First-principles data

In experiments on bulk LiCl (Fm-3m), the band gap is 9.5 eV (approximate, exciton absorption not clearly separated, optical absorption). Calculations on the (110) surface of rock-salt LiCl (Fm-3m) (5.4 Å film) with PBE+D3(BJ) yield a calculated minimum direct band gap of 4.596 eV. Calculations on Ge_Al (next to 3 Al and 11 Li) in monoclinic Li5Al4 (C2/m) (on 1 of 32 sublattice sites) with r2SCAN meta-GGA yield a substitutional energy of -0.38 eV. Calculations on a sheet of Bi4Sb2S9 with r2SCAN meta-GGA (remark: doubtful) yield a hole effective mass (harmonic mean over directions) of 1.217 m0. Calculations on triclinic Ga6AsP4N (P1) with PBEsol+D3 yield a cell volume per atom of 18.8 A^3/atom. Calculations on the (010) facet of orthorhombic ordered Hf0.5Zr0.5Si (Pmc21) (thickness t = 10.5 Å) with r2SCAN meta-GGA (remark: doubtful: it includes the strain energy of another functional's geometry) yield a specific surface energy of 2.39 J m-2. With PBE+D3, we obtain for the (11-20) facet of rhombohedral Al2NP (R3m) (thickness t = 10.3 Å) (remark: doubtful: it includes the strain energy of another functional's geometry) a specific surface energy of 0.56 J m-2. With r2SCAN meta-GGA, we obtain for monoclinic Ni8Al4BiSb3 (Cm) (remark: doubtful: it includes the strain energy of another functional's geometry) a ΔEf of -0.24 eV per atom. With HSEsol, we obtain for Cd_Al (site 3 of 4) in trigonal ordered AlSe0.75S0.25 (P3m1) (on 1 of 16 sublattice sites) a calculated maximum bandgap in the neighbourhood of the Fermi energy of 1.186 eV, a calculated energy of the lowest unoccupied state relative to the highest occupied state of 0.000 eV and a highest spin moment of any atom of 0.089 Bohr magnetons. With DFT (PBE), we obtain for NiPb3P4 (I-42m) a cell volume per atom of 26.1 A^3/atom. With r2SCAN meta-GGA, we obtain for the (110) surface of RuFe2Ni (P4/mmm) (6.3 Å film) (remark: doubtful: it includes the strain energy of another functional's geometry) a specific surface energy of 2.21 J m-2. Calculations on Al_Mg in tetragonal MgSc2Ga2 (P4/mbm) (on 1 of 6 sublattice sites) with PET-MAD-S 1.6 (machine-learned potential) yield a substitutional energy of -0.36 eV. Experimentally, TiN (Fm-3m) has a work function of 4.7 eV. With r2SCAN meta-GGA, we obtain for the (110) surface of rock-salt TiN (Fm-3m) (8.9 Å film) a work function of 2.93 eV.